the gas-phase dissociative ionization e⁻ + Rh(SiH3)(CO)2 → Rh(SiH3)(CO) + CO⁺ + 2 e⁻ / ωB97M-V//ωB97X-D3(BJ) (remark: not checked against measurements) / 0 K thermochemical limit for the reaction 15.66 eV